Simulation summary

Crystal & Symmetry & Functional & Result \\
\hline
tetragonal Ni4SrGe2 & I4/mcm & r²SCAN & absorption of a small sphere in water (400 to 700 nm) 23 μm²/μm³; absorption of a small sphere in water (700 to 1350 nm) 6.7 μm²/μm³ \\
monoclinic TaSr3O6 & C2/m & r²SCAN & mean Bader charge (Sr) 1.61 e; mean Bader charge (Ta) 3.01 e; mean Bader charge (O) -1.31 e \\
Sr5Ir2Zn5 & C2/m & r²SCAN & reflectance (450 nm) 46 %; reflectance (550 nm) 48 %; reflectance (633 nm) 49 %; reflectance (650 nm) 49 % \\
monoclinic CaB12H12 & C2/c & r²SCAN & mean Bader basin volume (Ca) 13.4 Å³; mean Bader basin volume (B) 6.6 Å³; mean Bader basin volume (H) 10.4 Å³ \\
tetragonal Rh4TiY2As3 & P-4m2 & r²SCAN & states at the Fermi level per eV per atom of its element (Y 4d) 0.67; states at the Fermi level per eV per atom of its element (Ti 3d) 1.26; states at the Fermi level per eV per atom of its element (Rh 4d) 0.42; states at the Fermi level per eV per atom of its element (As 4s) 0.017; states at the Fermi level per eV per atom of its element (As 4p) 0.29 \\
tetragonal AlZn3Sr & I4mm & r²SCAN & unscreened plasma energy of free electrons 6.06 eV; least unscreened plasma energy over polarisations 5.98 eV; lowest plasmon 11.68 eV; plasmonic quality −ε1/ε2 at 633 nm 0.34; sunlight absorbed by an opaque piece 31 %; daylight through a 10 nm film 26 % \\
monoclinic AgLiRbBr3 & P21/m & r2SCAN+rVV10 shifted to the HSE06 gap & onset of direct absorption at 1 per μm 4.14 eV; computed onset above band gap 0.25 eV; onset of direct absorption at 10 per μm 5.27 eV; direct absorption at 589 nm 0.00 per μm; efficiency of an ideal solar cell 0.5 μm thick by direct absorption 0.0 % \\
Ni7Pt5 & P2 & r²SCAN & elastic constant (C11) 344 GPa; elastic constant (C12) 158 GPa; elastic constant (C13) 140 GPa; elastic constant (C22) 354 GPa; elastic constant (C23) 138 GPa; elastic constant (C33) 391 GPa \\